Computed values

Task: estimate the rev-vdW-DF2 result for Br2 adsorbed on Si-terminated tetragonal MoSi2(112).
Answer: shortest Br-Si distance (adsorbate Br, surface Si) 2.30 Å and Br–Br bond length in the adsorbate 2.73 Å